Computed values

Task: estimate the r²SCAN result for a tin(IV) pyrophosphate(001) slab in P-1 (outermost layer O, subsurface PO).
Answer: surface energy per unit area 0.59 J m-2

Task: estimate the r²SCAN result for a titanium(021) slab in Cmcm (outermost layer Ti, subsurface Ti and Ti).
Answer: surface energy per unit area 2.23 J m-2
Measurements on Ti (P63/mmc) find a mean surface energy of 1.7 J/m².

Task: estimate the r²SCAN+U result for a Mn2Na3O6Sb(131) slab in C2/m (outermost layer O, subsurface Na3Mn2SbO4).
Answer: surface energy per unit area 0.80 J m-2

Q: What does r²SCAN give for a Cd2O14P4Si(100) slab in C2/c (outermost layer Cd, subsurface O)?
A: The surface energy per unit area is 0.74 J m-2.

Task: estimate the r²SCAN+rVV10 result for the (001) surface of Ca2Sb2S5 in P21/c (ending in Sb over S, Sb and S).
Answer: surface energy per unit area 0.45 J m-2

Task: estimate the r²SCAN result for an orthorhombic CoGeMn(001) slab (outermost layer Mn, subsurface Ge).
Answer: surface energy per unit area 1.85 J m-2

Q: What does r²SCAN give for a (001) slab of Egyptian blue (CaCuSi4O10) (outermost layer a half layer of Ca, subsurface CuO4)?
A: The surface energy per unit area is 0.77 J m-2.

Q: What does r²SCAN give for an Al5Ir2(10-11) slab in P6_3/mmc (outermost layer a half layer of Al, subsurface Al and 2 Ir)?
A: The surface energy per unit area is 1.84 J m-2.